First-principles data

With GGA-PBEsol, we obtain for As4Bi4Cd3Hg in P3m1, No. 156 an atomic volume of 25.7 Å^3/atom.
With PET-OMat-S (machine-learned potential), we obtain for CoRh4Ti5 in P4/mmm, No. 123 (remark: without LO-TO splitting) a top zone-centre optical mode of 274 1/cm.
With PET-MAD-S 1.6 (machine-learned potential), we obtain for Bi2CaIn in C2/m, No. 12 an atomic volume of 29.4 Å^3/atom.
With GGA-PBEsol, we obtain for Ti2Ni3 in C2/m an incompressibility of 182 GPa.